First-principles data

At the B3LYP-D4/C-PCM with no outer waters level, aqueous [Si(H3SiO4)2(OH)2] (tetrahedral, singlet, ligand bound by 2 O, protonated at O ×6; ligand, in any protonation state: silicate) shows a Si–O(ligand) bond length of 1.627 Å and a length of the Si–O(H) bond of 1.629 Å.